First-principles data

formula	system	functional	remark	result
non-crystalline In–Ga–Zn oxide with [In]:[Ga]:[Zn] = 2:3:1	O atom (neighbours Ga at 1.86 Å (which has 4 O), Ga at 1.90 Å (4 O), Ga at 2.09 Å (5 O)), pristine, quenched model 7, 1 eV broadening, energies calibrated against the measured ZnO peak	r2SCAN with half a core hole	not checked against measurements; a learned potential made the glass	O K-edge σ_abs at peak 1 of 3 1.36 Mb; absolute height of the 2nd of 3 peaks in the oxygen K-edge absorption spectrum 1.12 Mb; O K-edge XANES peak cross-section (peak 3 of 3) 0.75 Mb
a-In-Ga-O (cation ratio In:Ga = 1:5)	O atom (neighbours Ga at 1.86 Å (which has 4 O), Ga at 1.90 Å (4 O), Ga at 1.92 Å (4 O); 3.82 Å from the defect) at an O vacancy (charge +2; the missing O was bonded to 1 In and 2 Ga; nearest metals In at 1.9 Å, Ga at 2.0 Å, Ga at 2.6 Å, Ga at 2.7 Å and In at 3.3 Å), convolved with a 1 eV broadening function, energies calibrated on the observed peak of ZnO	LAK with a full core hole on r2SCAN geometries	not checked against measurements; a learned potential made the glass; includes a lasting rearrangement of the glass	O K-edge σ_abs at peak 1 of 2 1.38 Mb; absolute height of the 2nd of 2 peaks in the oxygen K-edge absorption spectrum 0.85 Mb